Computed values

Ba3Ge2P4 in P21/c
functional: r2SCAN+rVV10
bulk modulus B0: 47 GPa

AgIn3As2Te2 in No. 115
functional: r2SCAN+rVV10
bulk modulus B0: 51 GPa